First-principles data

| crystal | system | functional | remark | result |
|---|---|---|---|---|
| isolated slab with 6 metal-atom layers built from bulk P21/c HfO2 in the (001) orientation | 2×1 cell, bare, 2 In on Hf sites and 1 O vacancy per 53 Å² cell, dopants in the outermost cation layer | r²SCAN+rVV10 | not checked against measurements | average bond-vector change from doping in cation layer 1, counting from the doped side 0.59 Å; average bond-vector change from doping in cation layer 2, counting from the doped side 0.11 Å; average bond-vector change from doping in cation layer 3, counting from the doped side 0.04 Å; average bond-vector change from doping in cation layer 4, counting from the doped side 0.02 Å; average bond-vector change from doping in cation layer 5, counting from the doped side 0.01 Å; average bond-vector change from doping in cation layer 6, counting from the doped side 0.00 Å |
| freestanding (100)-oriented HfO2 thin film 6 cation layers thick, cut from the ferroelectric orthorhombic Pca2_1 phase | Ps ∥ c, clean 1×2 surface supercell, 1 Y_Hf and 1 H_i per 51 Å² cell, placed in cation layer 2 | r²SCAN+rVV10 | not checked against measurements; includes a move of the H to the surface | average bond-vector change from doping in cation layer 1, counting from the doped side 0.16 Å; average bond-vector change from doping in cation layer 2, counting from the doped side 0.11 Å; average bond-vector change from doping in cation layer 3, counting from the doped side 0.05 Å; average bond-vector change from doping in cation layer 4, counting from the doped side 0.01 Å; average bond-vector change from doping in cation layer 5, counting from the doped side 0.01 Å; average bond-vector change from doping in cation layer 6, counting from the doped side 0.00 Å |
| freestanding (111)-oriented ZrO2 thin film 6 cation layers thick, cut from the ferroelectric orthorhombic Pca2_1 phase | polar axis c, with 1 × (OH⁻ added on the positive face and H⁺ added on the negative face), doped with 1 Al for Zr and 1 interstitial H per 46 Å² cell, dopants in the outermost cation layer at the polarization's positive face | r²SCAN+rVV10 | not checked against measurements | mean change on doping in the bond vectors of cation layer 1, counted from the polarization's positive face 0.35 Å; mean change on doping in the bond vectors of cation layer 2, counted from the polarization's positive face 0.05 Å; mean change on doping in the bond vectors of cation layer 3, counted from the polarization's positive face 0.01 Å; mean change on doping in the bond vectors of cation layer 4, counted from the polarization's positive face 0.00 Å; mean change on doping in the bond vectors of cation layer 5, counted from the polarization's positive face 0.00 Å; mean change on doping in the bond vectors of cation layer 6, counted from the polarization's positive face 0.00 Å |
| isolated slab with 6 metal-atom layers built from bulk P21/c HfO2 in the (-111) orientation | 2×1 cell with bare faces: 1 Si substituted for Hf, 87 Å² cell, dopant layer = outermost cation layer | r²SCAN+rVV10 | not checked against measurements | average bond-vector change from doping in cation layer 1, counting from the doped side 0.38 Å; average bond-vector change from doping in cation layer 2, counting from the doped side 0.09 Å; average bond-vector change from doping in cation layer 3, counting from the doped side 0.04 Å; average bond-vector change from doping in cation layer 4, counting from the doped side 0.02 Å; average bond-vector change from doping in cation layer 5, counting from the doped side 0.01 Å; average bond-vector change from doping in cation layer 6, counting from the doped side 0.00 Å |
| freestanding (001)-oriented ZrO2 thin film 6 cation layers thick, cut from the ferroelectric orthorhombic Pca2_1 phase | polar c axis, 1×2 cell, 2 OH⁻ on the P+ face and 2 H⁺ on the P− face, 2 Lu_Zr + 1 V_O per 53 Å² cell, Lu in the outermost cation layer of the P− face | r²SCAN+rVV10 | not checked against measurements | mean change on doping in the bond vectors of cation layer 1, counted from the polarization's positive face 0.01 Å; mean change on doping in the bond vectors of cation layer 2, counted from the polarization's positive face 0.01 Å; mean change on doping in the bond vectors of cation layer 3, counted from the polarization's positive face 0.04 Å; mean change on doping in the bond vectors of cation layer 4, counted from the polarization's positive face 0.15 Å; mean change on doping in the bond vectors of cation layer 5, counted from the polarization's positive face 0.37 Å; mean change on doping in the bond vectors of cation layer 6, counted from the polarization's positive face 0.40 Å |
| isolated slab with 6 metal-atom layers built from bulk P21/c HfO2 in the (111) orientation | gadolinium doping in the outermost cation plane, 2 Gd in place of Hf plus 1 O vacancy per 49 Å², bare surfaces | r²SCAN+rVV10 | not checked against measurements | average bond-vector change from doping in cation layer 1, counting from the doped side 0.44 Å; average bond-vector change from doping in cation layer 2, counting from the doped side 0.18 Å; average bond-vector change from doping in cation layer 3, counting from the doped side 0.04 Å; average bond-vector change from doping in cation layer 4, counting from the doped side 0.01 Å; average bond-vector change from doping in cation layer 5, counting from the doped side 0.01 Å; average bond-vector change from doping in cation layer 6, counting from the doped side 0.01 Å |
| t-Hf0.5Zr0.5O2 (101) slab in vacuum (P42/nmc, 6 cation layers) | indexed on a 3.6 × 3.6 × 5.2 Å cell, Hf and Zr in alternate planes, bare, doped with 1 Ce for Hf per 45 Å² cell, dopants in the outermost cation layer | r²SCAN+rVV10 | not checked against measurements | average bond-vector change from doping in cation layer 1, counting from the doped side 0.19 Å; average bond-vector change from doping in cation layer 2, counting from the doped side 0.04 Å; average bond-vector change from doping in cation layer 3, counting from the doped side 0.01 Å; average bond-vector change from doping in cation layer 4, counting from the doped side 0.00 Å; average bond-vector change from doping in cation layer 5, counting from the doped side 0.00 Å; average bond-vector change from doping in cation layer 6, counting from the doped side 0.01 Å |
| isolated slab with 6 metal-atom layers built from bulk P21/c HfO2 in the (111) orientation | bare, doped with 1 La for Hf and 1 interstitial H per 49 Å² cell, dopants in the middle layers | r²SCAN+rVV10 | not checked against measurements | mean Δ bond vector, doped vs undoped, cation layer 1 from the surface, symmetrized over both faces 0.02 Å; mean Δ bond vector, doped vs undoped, cation layer 2 from the surface, symmetrized over both faces 0.06 Å; mean Δ bond vector, doped vs undoped, cation layer 3 from the surface, symmetrized over both faces 0.18 Å |
| isolated slab with 6 metal-atom layers built from bulk P21/c Hf0.5Zr0.5O2 in the (001) orientation | Hf and Zr in alternate planes, 2×1 cell, bare, doped with 1 La for Hf and 1 interstitial H per 53 Å² cell, dopants in the middle layers | r²SCAN+rVV10 | not checked against measurements | mean Δ bond vector, doped vs undoped, cation layer 1 from the face with the higher undoped vacuum level 0.13 Å; mean Δ bond vector, doped vs undoped, cation layer 2 from the face with the higher undoped vacuum level 0.28 Å; mean Δ bond vector, doped vs undoped, cation layer 3 from the face with the higher undoped vacuum level 0.29 Å; mean Δ bond vector, doped vs undoped, cation layer 4 from the face with the higher undoped vacuum level 0.14 Å; mean Δ bond vector, doped vs undoped, cation layer 5 from the face with the higher undoped vacuum level 0.07 Å; mean Δ bond vector, doped vs undoped, cation layer 6 from the face with the higher undoped vacuum level 0.04 Å |
| isolated slab with 6 metal-atom layers built from bulk P21/c HfO2 in the (001) orientation | 2×1 cell, bare faces, 1 tantalum in place of hafnium and 1 nitrogen in place of oxygen per 53 Å² cell, dopants in the middle layers | r²SCAN+rVV10 | not checked against measurements | mean Δ bond vector, doped vs undoped, cation layer 1 from the surface, symmetrized over both faces 0.01 Å; mean Δ bond vector, doped vs undoped, cation layer 2 from the surface, symmetrized over both faces 0.02 Å; mean Δ bond vector, doped vs undoped, cation layer 3 from the surface, symmetrized over both faces 0.05 Å |
| isolated slab of 6 cation layers cleaved from bulk rutile TiO2 (P42/mnm) along the (110) plane | 2×1 cell, bare, 2 Lu on Ti sites and 1 O vacancy per 38 Å² cell, dopants in the middle layers | r²SCAN+rVV10 | not checked against measurements | mean Δ bond vector, doped vs undoped, cation layer 1 from the surface, symmetrized over both faces 0.03 Å; mean Δ bond vector, doped vs undoped, cation layer 2 from the surface, symmetrized over both faces 0.10 Å; mean Δ bond vector, doped vs undoped, cation layer 3 from the surface, symmetrized over both faces 0.59 Å |
| isolated slab with 6 metal-atom layers built from bulk P21/c HfO2 in the (111) orientation | bare, Al_Hf (1) with H_i (1) per 49 Å² cell, both in the first subsurface cation layer | r²SCAN+rVV10 | not checked against measurements | average bond-vector change from doping in cation layer 1, counting from the doped side 0.11 Å; average bond-vector change from doping in cation layer 2, counting from the doped side 0.55 Å; average bond-vector change from doping in cation layer 3, counting from the doped side 0.14 Å; average bond-vector change from doping in cation layer 4, counting from the doped side 0.06 Å; average bond-vector change from doping in cation layer 5, counting from the doped side 0.03 Å; average bond-vector change from doping in cation layer 6, counting from the doped side 0.02 Å |
| free-standing α-Al2O3(0001) thin film (corundum, R-3c, 7 cation layers) | indexed on a 4.8 × 4.8 × 13.0 Å cell, 2×2 cell, bare, doped with 2 N for O and 1 O vacancy per 78 Å² cell, dopants in the second cation layer | r²SCAN+rVV10 | not checked against measurements; includes a move of the O vacancy to the surface | average bond-vector change from doping in cation layer 1, counting from the doped side 0.31 Å; average bond-vector change from doping in cation layer 2, counting from the doped side 0.16 Å; average bond-vector change from doping in cation layer 3, counting from the doped side 0.04 Å; average bond-vector change from doping in cation layer 4, counting from the doped side 0.01 Å; average bond-vector change from doping in cation layer 5, counting from the doped side 0.00 Å; average bond-vector change from doping in cation layer 6, counting from the doped side 0.00 Å |
| freestanding (010)-oriented ZrO2 thin film 6 cation layers thick, cut from the ferroelectric orthorhombic Pca2_1 phase | polar axis along c, 2 × 1 lateral supercell, bare slab, 1 Ge_Zr substitutionals per 54 Å² cell, dopants in the second cation layer | r²SCAN+rVV10 | not checked against measurements | average bond-vector change from doping in cation layer 1, counting from the doped side 0.11 Å; average bond-vector change from doping in cation layer 2, counting from the doped side 0.18 Å; average bond-vector change from doping in cation layer 3, counting from the doped side 0.10 Å; average bond-vector change from doping in cation layer 4, counting from the doped side 0.03 Å; average bond-vector change from doping in cation layer 5, counting from the doped side 0.02 Å; average bond-vector change from doping in cation layer 6, counting from the doped side 0.01 Å |
| isolated slab with 6 metal-atom layers built from bulk P21/c Hf0.5Zr0.5O2 in the (001) orientation | Hf and Zr in alternate planes, 2×1 cell, bare, doped with 1 Y for Hf and 1 interstitial H per 53 Å² cell, dopants in the middle layers | r²SCAN+rVV10 | not checked against measurements | mean Δ bond vector, doped vs undoped, cation layer 1 from the face with the higher undoped vacuum level 0.04 Å; mean Δ bond vector, doped vs undoped, cation layer 2 from the face with the higher undoped vacuum level 0.11 Å; mean Δ bond vector, doped vs undoped, cation layer 3 from the face with the higher undoped vacuum level 0.12 Å; mean Δ bond vector, doped vs undoped, cation layer 4 from the face with the higher undoped vacuum level 0.05 Å; mean Δ bond vector, doped vs undoped, cation layer 5 from the face with the higher undoped vacuum level 0.02 Å; mean Δ bond vector, doped vs undoped, cation layer 6 from the face with the higher undoped vacuum level 0.01 Å |
| t-Hf0.5Zr0.5O2 (101) slab in vacuum (P42/nmc, 6 cation layers) | indexed on a 3.6 × 3.6 × 5.2 Å cell, Hf and Zr in alternate planes, bare, doped with 1 Si for Hf per 45 Å² cell, dopants in the middle layers | r²SCAN+rVV10 | not checked against measurements | mean Δ bond vector, doped vs undoped, cation layer 1 from the surface, symmetrized over both faces 0.12 Å; mean Δ bond vector, doped vs undoped, cation layer 2 from the surface, symmetrized over both faces 0.17 Å; mean Δ bond vector, doped vs undoped, cation layer 3 from the surface, symmetrized over both faces 0.27 Å |
| t-ZrO2 (101) slab in vacuum (P42/nmc, 6 cation layers) | Mg in the cation layer nearest the surface, 1 Mg-for-Zr substitution and 1 missing O per 45 Å² cell, nothing adsorbed, axes of the 3.6 × 3.6 × 5.2 Å cell | r²SCAN+rVV10 | not checked against measurements | average bond-vector change from doping in cation layer 1, counting from the doped side 0.54 Å; average bond-vector change from doping in cation layer 2, counting from the doped side 0.23 Å; average bond-vector change from doping in cation layer 3, counting from the doped side 0.06 Å; average bond-vector change from doping in cation layer 4, counting from the doped side 0.01 Å; average bond-vector change from doping in cation layer 5, counting from the doped side 0.01 Å; average bond-vector change from doping in cation layer 6, counting from the doped side 0.01 Å |
| a free-standing (101) film of 6 cation layers cut from tetragonal (P42/nmc) Hf0.5Zr0.5O2 | indexed on a 3.6 × 3.6 × 5.2 Å cell, Hf and Zr in alternate planes, bare, doped with 1 N for O and 1 F for O per 45 Å² cell, dopants in the middle layers | r²SCAN+rVV10 | not checked against measurements; the doped film is only metastable | mean Δ bond vector, doped vs undoped, cation layer 1 from the surface, symmetrized over both faces 0.11 Å; mean Δ bond vector, doped vs undoped, cation layer 2 from the surface, symmetrized over both faces 0.08 Å; mean Δ bond vector, doped vs undoped, cation layer 3 from the surface, symmetrized over both faces 0.10 Å |
| a free-standing (001) film of 6 cation layers cut from monoclinic (P21/c) Hf0.5Zr0.5O2 | Hf and Zr in alternate planes, 2×1 cell, bare, doped with 2 Gd for Hf and 1 O vacancy per 53 Å² cell, dopants in the second cation layer at the face with the lower vacuum level before doping | r²SCAN+rVV10 | not checked against measurements; includes a lasting rearrangement of the host | mean Δ bond vector, doped vs undoped, cation layer 1 from the face with the higher undoped vacuum level 0.05 Å; mean Δ bond vector, doped vs undoped, cation layer 2 from the face with the higher undoped vacuum level 0.06 Å; mean Δ bond vector, doped vs undoped, cation layer 3 from the face with the higher undoped vacuum level 0.10 Å; mean Δ bond vector, doped vs undoped, cation layer 4 from the face with the higher undoped vacuum level 0.24 Å; mean Δ bond vector, doped vs undoped, cation layer 5 from the face with the higher undoped vacuum level 0.68 Å; mean Δ bond vector, doped vs undoped, cation layer 6 from the face with the higher undoped vacuum level 0.58 Å |
| free-standing slab model of the anatase (I41/amd) TiO2 (101) surface containing 6 cation layers | 2×1 cell, bare, 1 Ca on Ti sites and 1 O vacancy per 39 Å² cell, dopants in the outermost cation layer | r²SCAN+rVV10 | not checked against measurements | average bond-vector change from doping in cation layer 1, counting from the doped side 0.49 Å; average bond-vector change from doping in cation layer 2, counting from the doped side 0.12 Å; average bond-vector change from doping in cation layer 3, counting from the doped side 0.05 Å; average bond-vector change from doping in cation layer 4, counting from the doped side 0.02 Å; average bond-vector change from doping in cation layer 5, counting from the doped side 0.01 Å; average bond-vector change from doping in cation layer 6, counting from the doped side 0.01 Å |
| slab model of the antipolar orthorhombic Pbca Hf0.5Zr0.5O2 (001) surface (free-standing, 6 cation layers) | indexed on a 10.0 × 5.2 × 5.1 Å cell, Hf and Zr in alternate planes, bare, doped with 1 Ge for Hf per 53 Å² cell, dopants in the middle layers | r²SCAN+rVV10 | not checked against measurements | mean Δ bond vector, doped vs undoped, cation layer 1 from the surface, symmetrized over both faces 0.04 Å; mean Δ bond vector, doped vs undoped, cation layer 2 from the surface, symmetrized over both faces 0.10 Å; mean Δ bond vector, doped vs undoped, cation layer 3 from the surface, symmetrized over both faces 0.12 Å |
| freestanding (001)-oriented ZrO2 thin film 6 cation layers thick, cut from the ferroelectric orthorhombic Pca2_1 phase | polar c axis, 1×2 cell, 2 OH⁻ on the P+ face and 2 H⁺ on the P− face, 1 Zn_Zr + 1 V_O per 53 Å² cell, Zn in the outermost cation layer of the P− face | r²SCAN+rVV10 | not checked against measurements | mean change on doping in the bond vectors of cation layer 1, counted from the polarization's positive face 0.01 Å; mean change on doping in the bond vectors of cation layer 2, counted from the polarization's positive face 0.01 Å; mean change on doping in the bond vectors of cation layer 3, counted from the polarization's positive face 0.02 Å; mean change on doping in the bond vectors of cation layer 4, counted from the polarization's positive face 0.07 Å; mean change on doping in the bond vectors of cation layer 5, counted from the polarization's positive face 0.24 Å; mean change on doping in the bond vectors of cation layer 6, counted from the polarization's positive face 0.64 Å |
| freestanding AlN thin film with (0001) orientation and 7 cation layers derived from the wurtzite structure (P63mc) | 2×2 surface cell, positive face with 3 OH⁻ added, negative face with 3 H⁺ added, 1 La replacing Al per 33 Å² cell, located in the negative face's outermost cation layer | r²SCAN+rVV10 | not checked against measurements; includes a lasting rearrangement of the host | mean change on doping in the bond vectors of cation layer 1, counted from the polarization's positive face 0.00 Å; mean change on doping in the bond vectors of cation layer 2, counted from the polarization's positive face 0.00 Å; mean change on doping in the bond vectors of cation layer 3, counted from the polarization's positive face 0.00 Å; mean change on doping in the bond vectors of cation layer 4, counted from the polarization's positive face 0.00 Å; mean change on doping in the bond vectors of cation layer 5, counted from the polarization's positive face 0.01 Å; mean change on doping in the bond vectors of cation layer 6, counted from the polarization's positive face 0.04 Å |
| a free-standing (-111) film of 6 cation layers cut from monoclinic (P21/c) HfO2 | bare, doped with 2 Sc for Hf and 1 O vacancy per 44 Å² cell, dopants in the second cation layer | r²SCAN+rVV10 | not checked against measurements; includes a move of the O vacancy to the surface | average bond-vector change from doping in cation layer 1, counting from the doped side 0.82 Å; average bond-vector change from doping in cation layer 2, counting from the doped side 0.34 Å; average bond-vector change from doping in cation layer 3, counting from the doped side 0.15 Å; average bond-vector change from doping in cation layer 4, counting from the doped side 0.08 Å; average bond-vector change from doping in cation layer 5, counting from the doped side 0.04 Å; average bond-vector change from doping in cation layer 6, counting from the doped side 0.03 Å |